Computed values

Nb₂WSeS₅ (Cm)
functional: r2SCAN+rVV10
nearest neighbours (W–S): 2.41 Å
nearest neighbours (Nb–S): 2.46 Å
nearest neighbours (W–Se): 2.55 Å

K₂Zn₂BiAs (P6̄m2)
functional: r2SCAN+rVV10
nearest neighbours (Zn–As): 2.57 Å
nearest neighbours (Zn–Bi): 2.57 Å
nearest neighbours (K–Zn): 3.54 Å

C₆H₅F (P4₃2₁2)
functional: r2SCAN+rVV10
nearest neighbours (C–H): 1.08 Å
nearest neighbours (C–F): 1.36 Å

ErSbO₄ (P2₁/c)
functional: r²SCAN
nearest neighbours (Sb–O): 1.94 Å
nearest neighbours (Er–O): 2.19 Å

C₈H₁₀N₂O₇S (P1̄)
functional: r2SCAN+rVV10
nearest neighbours (H–O): 0.99 Å
nearest neighbours (H–N): 1.01 Å
nearest neighbours (C–H): 1.08 Å
nearest neighbours (C–O): 1.23 Å
nearest neighbours (C–C): 1.38 Å
nearest neighbours (O–S): 1.46 Å

SrAc₃Fe₄O₁₂ (Amm2)
functional: r2SCAN+U
nearest neighbours (Fe–O): 1.95 Å
nearest neighbours (Ac–O): 2.65 Å
nearest neighbours (Sr–O): 2.65 Å

Pb₂TeI₂ (P3̄m1)
functional: r2SCAN+rVV10
nearest neighbours (Pb–I): 3.24 Å
nearest neighbours (Pb–Te): 3.25 Å

Sr₃RhAg (P2₁/c)
functional: r²SCAN
nearest neighbours (Rh–Rh): 2.66 Å
nearest neighbours (Ag–Ag): 2.90 Å
nearest neighbours (Sr–Rh): 3.01 Å

TiVSe₃ (R3̄)
functional: r²SCAN
nearest neighbours (Ti–Se): 2.53 Å
nearest neighbours (V–Se): 2.58 Å

LaOSe (I4/mmm)
functional: r²SCAN
nearest neighbours (Se–Se): 2.37 Å
nearest neighbours (La–O): 2.40 Å

Ba₂PaIrS₆ (Fm3̄m)
functional: r²SCAN
nearest neighbours (Ir–S): 2.36 Å
nearest neighbours (Pa–S): 2.58 Å
nearest neighbours (Ba–S): 3.50 Å

MoRh4Pt3 (I4/mmm)
functional: r²SCAN
nearest neighbours (Mo–Rh): 2.68 Å
nearest neighbours (Rh–Pt): 2.68 Å

Ni2O(SO4) (I41/amd)
functional: r2SCAN+U
nearest neighbours (S–O): 1.48 Å
nearest neighbours (Ni–O): 2.01 Å

Li4Mn3Sn(PO4)4 (Pm)
functional: r2SCAN+U
nearest neighbours (P–O): 1.52 Å
nearest neighbours (Li–O): 2.04 Å
nearest neighbours (Mn–O): 2.10 Å
nearest neighbours (Sn–O): 2.23 Å

ZrMn₆Ga₆ (Imm2)
functional: r²SCAN
nearest neighbours (Mn–Mn): 2.51 Å
nearest neighbours (Mn–Ga): 2.56 Å
nearest neighbours (Zr–Ga): 2.90 Å

Hf₃MnNi₁₂ (P4/mmm)
functional: r²SCAN
nearest neighbours (Mn–Ni): 2.51 Å
nearest neighbours (Ni–Ni): 2.51 Å
nearest neighbours (Hf–Ni): 2.59 Å

Ca₂Pd₃PtGa₄ (P4̄m2)
functional: r²SCAN
nearest neighbours (Pd–Ga): 2.50 Å
nearest neighbours (Pt–Ga): 2.52 Å
nearest neighbours (Ca–Pd): 3.18 Å

Na2PbInF8 (Pmmm)
functional: r²SCAN
nearest neighbours (In–F): 2.18 Å
nearest neighbours (Pb–F): 2.29 Å
nearest neighbours (Na–F): 2.33 Å

Sc₇Sn₃N₂ (Cmmm)
functional: r²SCAN
nearest neighbours (Sc–N): 2.19 Å
nearest neighbours (Sc–Sn): 3.07 Å

Sc₂Rh₅Te (Pbam)
functional: r²SCAN
nearest neighbours (Rh–Te): 2.65 Å
nearest neighbours (Sc–Rh): 2.67 Å

FeP₂O₇ (P2₁/c)
functional: r2SCAN+U
nearest neighbours (P–O): 1.50 Å
nearest neighbours (Fe–O): 1.98 Å

Sr₃(BH₄)₃(BO₃) (Cmc2₁)
functional: r²SCAN
nearest neighbours (H–B): 1.22 Å
nearest neighbours (B–O): 1.38 Å
nearest neighbours (Sr–O): 2.44 Å

CaBi₁₅Ti₁₂O₄₈ (P1)
functional: r²SCAN
nearest neighbours (Ti–O): 1.74 Å
nearest neighbours (Bi–O): 2.19 Å
nearest neighbours (Ca–O): 2.36 Å

BaPb₂Te₃ (Immm)
functional: r2SCAN+rVV10
nearest neighbours (Pb–Te): 3.23 Å
nearest neighbours (Ba–Te): 3.34 Å

BaV(BO₃)₂ (R3̄)
functional: r2SCAN+U
nearest neighbours (B–O): 1.37 Å
nearest neighbours (V–O): 1.92 Å
nearest neighbours (Ba–O): 2.81 Å

Cu₂MnS₃ (C2/m)
functional: r²SCAN
nearest neighbours (Cu–S): 2.24 Å
nearest neighbours (Mn–S): 2.35 Å

Na3MnIn3S8 (R-3m)
functional: r²SCAN
nearest neighbours (Mn–S): 2.42 Å
nearest neighbours (In–S): 2.61 Å
nearest neighbours (Na–S): 2.87 Å

Li3Nd2HoS6 (C2/m)
functional: r²SCAN
nearest neighbours (Li–S): 2.67 Å
nearest neighbours (Ho–S): 2.73 Å
nearest neighbours (Nd–S): 2.83 Å

La₄In₂C (I4₁/amd)
functional: r²SCAN
nearest neighbours (La–C): 2.50 Å
nearest neighbours (In–In): 3.56 Å

Y₂Pt₃Al₅ (Cmc2₁)
functional: r²SCAN
nearest neighbours (Pt–Al): 2.53 Å
nearest neighbours (Y–Pt): 2.81 Å
nearest neighbours (Y–Al): 3.02 Å

VPt6Ag (P4/mmm)
functional: r²SCAN
nearest neighbours (Pt–Pt): 2.71 Å
nearest neighbours (V–Pt): 2.71 Å
nearest neighbours (Pt–Ag): 2.78 Å

Mg3Pt2Ge3 (Cmcm)
functional: r²SCAN
nearest neighbours (Pt–Ge): 2.48 Å
nearest neighbours (Mg–Ge): 2.75 Å
nearest neighbours (Mg–Pt): 2.77 Å